First-principles data

| formula | symmetry | case | method | remark | result |
|---|---|---|---|---|---|
| H2S adsorbed on freestanding monolayer h-BN | - | 0.74 intact molecules per nm² | r2SCAN+rVV10 | - | closest nonbonded contact between adsorbate S and surface N 3.27 Å; largest change in d(S–H) from the free to the adsorbed molecule 0.002 Å |
| gas-phase reaction MoF4 → MoF3 + F | - | - | a collision-limit estimate on ωB97M-V//PBE0-D3(BJ) | not checked against measurements | log10 of the upper-bound first-order rate constant (s⁻¹) in the high-pressure limit at 200 °C -31.2; log10 of the upper-bound first-order rate constant (s⁻¹) in the high-pressure limit at 300 °C -22.8; log10 of the upper-bound first-order rate constant (s⁻¹) in the high-pressure limit at 400 °C -16.9 |
| amorphous In-Ga-Zn oxide (In:Ga:Zn = 1:3:6) | - | O atom (bonded to 1 In and 2 Zn at 1.92 to 2.08 Å), defect-free, quenched sample 2 | DFT (r2SCAN) | such values missed their lab check; a learned potential made the glass | C_Q (e²qQ/h) of ¹⁷O 5.31 MHz; asymmetry ηQ of the quadrupole coupling tensor 0.44 |
| pristine surface of amorphous InGaZnO4 | - | C atom (in C5H5Mg; bonded to H and 2 C, and to Zn of the surface) of reacted MgCp2 (split into C5H5Mg (on O and Zn) and C5H5 (on In)), adsorption density 0.86 nm⁻² | PBEsol ΔSCF on r2SCAN+rVV10 geometries | its lab check passed, but had no case like this; one small patch, and a learned potential made the glass; other products may be lower | EB(C 1s) (adsorbate-free surface E_vac = 0, calibrated to one experimental line) 290.02 eV |
| gaseous Cu(nacnac)(PH3) | - | name: (N,N'-dimethyl-2,4-pentanediiminato)(phosphine)copper | ωB97X-D3(BJ) | - | zero-point vibrational energy 6.049 eV |
| Al | Fm-3m | isolated [110] wire in vacuum, 2.66 nm in diameter,, 99 atoms/cell | RPBE on rescaled r2SCAN geometries | - | DOS at EF 0.435 states/(eV atom) |
| single Co adatom on Si-substituted Ru(0001) (Si in 1/4 of the top layer) | - | - | DFT (PBEsol) | the added element's arrangement is assumed | nearest-neighbour distance to Si at the preferred adsorption site 2.19 Å; adatom height at the lowest-energy site, relative to the outermost atom of the clean surface 1.36 Å; Bader charge at the most stable site -0.16 e; absolute Hirshfeld spin moment of the adatom at its most stable site 1.17 μ_B |
| surface decomposition of CH3I* to CH3* + I* on the Si termination of CoSi2(111) | - | - | rev-vdW-DF2 | not checked against measurements | reaction energy with each species adsorbed separately -1.49 eV |